formula	space group	case	functional	result
Ag1 O1 Y3	P4/mbm	-	PET-OMat-S (machine-learned potential)	mean atomic volume 21.5 Å^3/atom
PtC	R-3m	on the lattice of PtB	DFT (LDA)	D(E) averaged from about 0.2 eV below to about 0.2 eV above E_F 0.401 states/eV per atom; ⟨v_F⟩ 5.200 10⁵ m/s
B4 Ta3	Immm	-1.5% strain applied along the [001] axis	DFT-r2SCAN	D(E) averaged from about 0.2 eV below to about 0.2 eV above E_F 0.252 states/eV per atom; energy relative to the unstrained structure 4.067 meV per atom; tension-positive uniaxial stress -8.300 GPa
Ni4 Pd1 Pt3	P4mm	-	DFT-r2SCAN	E_form -0.08 eV/atom
Bi1 In1 O8 V2	I4̄	-	DFT-r2SCAN	mean atomic volume 11.9 Å^3/atom
Hf2 Ir3 Ru3 Sc3 Zr1	Imm2	(010)-plane biaxial strain: -2.25%, cell clamped out of plane	DFT-r2SCAN	D(E) averaged from about 0.4 eV below to about 0.4 eV above E_F 0.265 states/eV per atom; energy relative to the unstrained structure 25.01 meV per atom; mean in-plane normal stress in the tension-positive convention -11.20 GPa
Ga3 Pt1 Ru2	P4/mmm	-	DFT-PBEsol	E_form -0.45 eV/atom
Ca1 Fe1 O6 Pb1 Sr1	F4̄3m	-	BEEF-vdW	D(E) averaged from about 0.2 eV below to about 0.2 eV above E_F 0.215 states/eV per atom; spin polarization near the Fermi level -45.50 %; maximum site-projected spin moment 2.901 Bohr magnetons